| Compound | Case | Theory | Remark | Thermochemical threshold energy at 0 K [eV] |
|---|---|---|---|---|
| the gas-phase dissociative electron attachment e⁻ + ZrCp → Zr⁻ + Cp | - | B2GP-PLYP-D3(BJ)//ωB97X-D3(BJ) | not checked against measurements; a ground state's spin is unsure; an atom's spin-orbit lowering may be too small | 3.90 |
| SiH₃⁻ formation through loss of neutral SH in DEA to gaseous SiH₃(SH) | - | B2GP-PLYP-D3(BJ)//ωB97X-D3(BJ) | not checked against measurements | 2.41 |
| gas-phase dissociative electron attachment e⁻ + GaH(NMe2)2 → Ga(NMe2)2 + H⁻ | - | PBE0-D3(BJ)//ωB97X-D3(BJ) | not checked against measurements | 2.76 |
| the gas-phase dissociative electron attachment e⁻ + C2F5I → C2F5 + I⁻ | parent molecule: pentafluoroiodoethane | ωB97M-V//ωB97X-D3(BJ) | not checked against measurements | -0.74 |
| the gas-phase dissociative ionization e⁻ + Ir(EtCp) → Ir + EtCp⁺ + 2 e⁻ | - | B2GP-PLYP-D3(BJ)//ωB97X-D3(BJ) | not checked against measurements; includes a large, rough spin-orbit shift; a ground state's spin is unsure | 10.95 |
| electron-induced dipolar dissociation of gaseous SiH₂Br into Br⁻ and SiH₂⁺ | - | CCSD(T)//ωB97X-D3(BJ) | not checked against measurements | 8.77 |
| gas-phase dissociative electron attachment e⁻ + dmp → (CH3)2NCH2CH2⁻ + CH2 | parent molecule: 3-dimethylaminopropyl radical | CCSD(T)//ωB97X-D3(BJ) | not checked against measurements | 3.92 |
| the gas-phase ion-pair formation e⁻ + CF3COF → CF3⁺ + FCO⁻ (much stretched) + e⁻ | parent molecule: trifluoroacetyl fluoride | PBE0-D3(BJ)//ωB97X-D3(BJ) | not checked against measurements | 10.71 |
| gas-phase dissociative ionization e⁻ + Ta(NtBu)(OH) → Ta(OH) + NtBu⁺ (rearranged) + 2 e⁻ | - | B2GP-PLYP-D3(BJ)//ωB97X-D3(BJ) | not checked against measurements; spin-contaminated | 12.42 |
| gas-phase ion-pair formation e⁻ + InH2Ph → InHPh⁺ + H⁻ + e⁻ | - | B2GP-PLYP-D3(BJ)//ωB97X-D3(BJ) | not checked against measurements | 8.52 |
| gas-phase ion-pair formation e⁻ + GaMe(nPr) → GaMe⁺ + nPr⁻ + e⁻ | - | PBE0-D3(BJ)//ωB97X-D3(BJ) | not checked against measurements | 9.15 |
| dissociative electron attachment to gas-phase CrO₂Cl₂ yielding CrO₂Cl⁻ + Cl | - | B2GP-PLYP-D3(BJ)//ωB97X-D3(BJ) | not checked against measurements; the double hybrid and the other functionals disagree | 1.30 |
| gas-phase ion-pair formation e⁻ + Sn(iPr)(NMe2)3 → Sn(NMe2)3⁻ + iPr⁺ + e⁻ | - | B2GP-PLYP-D3(BJ)//ωB97X-D3(BJ) | not checked against measurements | 7.44 |
| gas-phase dissociative ionization e⁻ + NiCl2(NHMe2) → NiCl2⁺ + HNMe2 + 2 e⁻ | - | PBE0-D3(BJ)//ωB97X-D3(BJ) | not checked against measurements; a ground state's spin is unsure | 12.68 |
| dissociative electron ionisation of an isolated ScCl₂(SH) molecule into ScCl(SH)⁺, atomic chlorine and 2 outgoing electrons | - | B2GP-PLYP-D3(BJ)//ωB97X-D3(BJ) | not checked against measurements | 12.11 |
| dissociative electron ionization of gaseous Ti(SiH₃)₄ to SiH₃, rearranged Ti(SiH₃)₃⁺ and 2e⁻ | - | CCSD(T)//ωB97X-D3(BJ) | not checked against measurements | 7.58 |
| gas-phase dissociative ionization e⁻ + Sb(SiMe3)2 → Sb(SiMe3)⁺ (rearranged) + SiMe3 + 2 e⁻ | - | CCSD(T)//ωB97X-D3(BJ) | not checked against measurements | 10.24 |
| gas-phase ion-pair process e⁻ + Nb(NH₂)₂ → Nb(NH₂)⁺ + NH₂⁻ + e⁻ | - | B2GP-PLYP-D3(BJ)//ωB97X-D3(BJ) | not checked against measurements | 9.94 |
| the gas-phase dissociative electron attachment e⁻ + WSCl4 → WSCl3 + Cl⁻ | - | PBE0-D3(BJ)//ωB97X-D3(BJ) | not checked against measurements | -0.58 |
| gas-phase ion-pair formation e⁻ + n-C4H10 → CH3CHCH2CH3⁺ + H⁻ + e⁻ | parent molecule: butane | CCSD(T)//ωB97X-D3(BJ) | not checked against measurements | 10.70 |
| gas-phase dissociative electron attachment e⁻ + GeHMeCl2 → GeHCl2 + CH3⁻ | - | r2SCAN-D4//ωB97X-D3(BJ) | not checked against measurements | 3.22 |
| gas-phase dissociative ionization e⁻ + MgCpBr → MgBr + Cp⁺ + 2 e⁻ | - | PBE0-D3(BJ)//ωB97X-D3(BJ) | not checked against measurements | 11.70 |
| gas-phase dissociative ionization e⁻ + n-C3F7OCH3 → CF3CF2CF2OCH2⁺ + H + 2 e⁻ | parent molecule: heptafluoropropyl methyl ether | r2SCAN-D4//ωB97X-D3(BJ) | - | 12.22 |
| gas-phase dissociative ionization e⁻ + BMe2(CH2tBu) → BMe2⁺ + CH2tBu + 2 e⁻ | - | r2SCAN-D4//ωB97X-D3(BJ) | not checked against measurements | 9.98 |
| gas-phase dissociative electron attachment e⁻ + IMe → C5H7N2⁻ (SMILES [CH2]n1[c-][n+](C)cc1) + H | parent molecule: 1,3-dimethylimidazol-2-ylidene | PBE0-D3(BJ)//ωB97X-D3(BJ) | not checked against measurements | 3.72 |
| the gas-phase dissociative electron attachment e⁻ + RuO2H2 → RuO2H⁻ + H | - | B2GP-PLYP-D3(BJ)//ωB97X-D3(BJ) | not checked against measurements | 0.29 |
| gas-phase dissociative ionization e⁻ + SnH2Me → SnHMe + H⁺ + 2 e⁻ | - | PBE0-D3(BJ)//ωB97X-D3(BJ) | not checked against measurements | 15.64 |
| dissociative electron attachment to gas-phase GeCl₂(OH) yielding GeCl(OH)⁻ + Cl | - | ωB97M-V//ωB97X-D3(BJ) | not checked against measurements | 1.02 |
| gas-phase ion-pair process e⁻ + Mg(CF₃)Cl → MgCl⁺ + CF₃⁻ + e⁻ | - | B2GP-PLYP-D3(BJ)//ωB97X-D3(BJ) | not checked against measurements | 8.79 |
| the gas-phase dissociative ionization e⁻ + AsCl2(OEt) → AsCl(OEt)⁺ + Cl + 2 e⁻ | - | CCSD(T)//ωB97X-D3(BJ) | not checked against measurements | 10.97 |
| dissociative electron capture by Si(NH₂)₂ in the gas phase giving Si(NH₂) + NH₂⁻ | - | r2SCAN-D4//ωB97X-D3(BJ) | not checked against measurements | 3.52 |
| the gas-phase dissociative ionization e⁻ + HfCl3(StBu) → HfCl3 + StBu⁺ (rearranged) + 2 e⁻ | - | r2SCAN-D4//ωB97X-D3(BJ) | not checked against measurements | 10.14 |